First-principles data

Calculations on Co4Sb3AsS4 [R3] with DFT (PBE) (remark: doubtful: it includes the strain energy of another functional's geometry) yield a heat of formation of -0.36 eV atom⁻¹.
Calculations on the Cl3CsLi2 (110) surface [Cmcm] (21.9 Å thick layer) with DFT (PBEsol) yield an ionization potential (IP) of 6.96 eV.
With SevenNet-l3i5+D3(BJ) (machine-learned potential), we obtain for Ba2O6PbZr [I4/m] a volume of 15.6 Å³/atom.
With vdW-DF-cx, we obtain for theta-Al2O3 [C2/m] a computed smallest direct gap of 4.558 eV. Measurements on Al2O3 (α, R-3c) find a band gap of 8.8 eV (direct).
Calculations on the (101) facet of tetragonal copper(I) tetraiodomercurate(II) (5.4 Å thick layer) with DFT (r2SCAN) yield an ionization potential (IP) of 5.46 eV.
Calculations on the rock-salt indium nitride (001) surface [Fm-3m] (9.3 Å thick layer) with LDA (VWN) (remark: doubtful: it includes the strain energy of another functional's geometry) yield a surface energy γ of 1.10 J/m².
With MACE-MPA-0 (machine-learned potential), we obtain for the ILiOPb (010) surface [C2/m] (8.1 Å thick layer) a surface energy γ of 0.22 J/m².
Calculations on the CHfOSr (11-20) surface [R3m] (6.9 Å thick layer) with DFT (PBE) yield a conduction band minimum below the vacuum level of 2.05 eV.
Calculations on the ordered ZnS0.8Se0.2 (100) surface [Imm2] (7.7 Å thick layer) with DFT (LDA) yield a conduction band minimum below the vacuum level of 3.77 eV.
Calculations on the (0001) surface of Fe2O3 [R-3c] (4.4 Å film) with DFT (PBEsol) (remark: doubtful) yield a DOS near EF (about ±0.2 eV) of 0.821 states/eV per atom, a spin polarization around the Fermi energy of 26.35 % and a maximum local spin moment of 2.404 μ_B.
Calculations on Hg_{Ag} in delafossite silver chromite (1 in every 7 substituted) with DFT (PBE) (remark: not the ground state) yield a lattice parameter a of 3.005 Å, a c-axis length of 19.13 Å, an average distance from the dopant site to its 2 nearest neighbors of 2.391 Å and a volume change per atom of 1.361 %.
Calculations on the ordered LiTa0.5Nb0.5O3 (11-20) surface [R-3] (10.3 Å thick layer) with DFT (PBE) yield an ionization potential (IP) of 7.09 eV.
Calculations on the (001) facet of hafnium oxysulfide (HfOS) [P213] (5.6 Å thick layer) with DFT (PBEsol) yield a surface energy γ of 1.38 J/m².
With DFT (r2SCAN), we obtain for the BeGeP4SnZn (100) surface [I-4] (5.4 Å thick layer) (remark: doubtful) a work function Φ of 4.88 eV.
Calculations on V_{Ga}^{×} (site 5 of 5) in AlGa5N3P3 [P3m1] (48 atoms/cell) with DFT (PBE) (remark: doubtful: the moment doesn't fit the electron count, so bands are partly filled on this k-mesh) yield a net spin magnetisation per cell of 1.16 μ_B and a maximum local spin moment of 0.156 μ_B.
Calculations on O6Sn5Zn [Pmm2] with PBE0@PBE yield a computed energy gap of 1.29 eV.
With DFT (r2SCAN), we obtain for the ordered RuGe0.5Si0.5 (100) surface [P21] (14.4 Å thick layer) a surface energy γ of 1.94 J/m².
With DFT (LDA), we obtain for the (100) surface of InAl2SbAs2 [Imm2] (10.5 Å film) a computed energy gap of 0.55 eV.
With DFT (PBEsol), we obtain for Te_{Cr}^{×} (6-fold site) in a sheet of Cr2SSeTe4V (27-atom cell, μi = μi(pure element)) (remark: not the ground state; doubtful) an energy of formation of 1.39 eV.
Calculations on YSc4AlN6 [Cm] with DFT (PBE) yield a volume of 11.6 Å³/atom.
Calculations on the (11-20) surface of Ag2LiCl2Br [P3m1] (3.8 Å film) with hybrid DFT (HSE06) yield a computed energy gap of 3.93 eV.
Calculations on the ClKO3 phase II (11-20) surface [R3m] (8.6 Å thick layer) with DFT (PBE) (remark: doubtful: it includes the strain energy of another functional's geometry) yield a surface energy γ of 0.09 J/m².
With DFT (PBEsol), we obtain for Pb_{In} in AlInS3 [R3c] (1 in every 6 substituted) a computed widest gap in the density of states around EF of 0.669 eV and a computed occupied-unoccupied gap of 0.000 eV.
With DFT (PBE), we obtain for the B2 LiMg (110) surface [Pm-3m] (19.4 Å thick layer) a work function Φ of 3.66 eV.
With DFT (LDA), we obtain for Si4TaTi [F222] a DOS near EF (about ±0.4 eV) of 0.277 states/eV per atom.
With SCAN, we obtain for Ta4NbVN6 [P3] a DOS near EF (about ±0.4 eV) of 0.163 states/eV per atom and an E_mix (ref. Ta5VN6 and Nb5VN6, both P-6) of -0.339 meV per atom.
Calculations on S_{Cl} in a sheet of yttrium monochloride (YCl) (25% S doping) with DFT (LDA) (remark: doubtful: this method may have relaxed the cell to another structure than the given one) yield a DOS near EF (about ±0.4 eV) of 1.086 states/eV per atom.
Calculations on the Cs2Se3 (100) surface [Cmc21] (12.2 Å thick layer) with PW91 yield an ionization potential (IP) of 4.47 eV.
With DFT (PBE), we obtain for In substituting for Mg in Sc6MgCdC2 [Fm-3m] (1 in 4) (remark: doubtful: it includes the strain energy of another functional's geometry) a ΔE_sub of -1.87 eV.
Calculations on the AlAsGa2Sb2 (010) surface [Imm2] (8.6 Å thick layer) with LAK yield an ionization potential (IP) of 4.84 eV.
Calculations on IrPt3Si4 [Pm] with DFT (PBEsol) yield a DOS near EF (about ±0.4 eV) of 0.216 states/eV per atom.
With DFT (PBEsol), we obtain for the (111) surface of Pd [Fm-3m] (13.4 Å film) a surface energy γ of 1.76 J/m². In the lab, Pd (fcc, Fm-3m) shows a mean surface energy of 2.1 J/m².